Computed values

Crystal & System & Functional & Remark & Core-level V 2p3/2 binding energy (from the vacuum level of the adsorbate-free surface, calibrated to one measured line) [eV] \\
\hline
(101) surface of α-cristobalite SiO2 with a single-silanol density of 4.9 nm⁻² & V atom (in C3H7O2V; bonded to 2 O, and to 2 O of the surface) of the adsorbed product of the step O-VO(OiPr)2* + H → O-VO(OiPr)* + iPrOH (earlier: VO(OiPr)3 binds at O-H and loses OiPr as iPrOH), adsorbed at a surface density of 0.61 × 10¹⁴ per cm² & PBEsol ΔSCF on r²SCAN+rVV10 geometries & its lab check passed, but had no case like this; its calibration, in a metal, may not carry over; the product may have lower forms; about the mean of a spin-split line; less sure for a transition metal in a compound & 521.04 \\